First-principles data

- Pd$_{13}$In$_3$ (Amm2): r²SCAN+D3(BJ) density of states within about 0.4 eV of the Fermi level 0.755 states/eV per atom
- elpasolite Rb$_2$NaNiF$_6$, (110) facet, d$_{slab}$ = 5.9 Å: DFT-HSE06 ionization potential 7.97 eV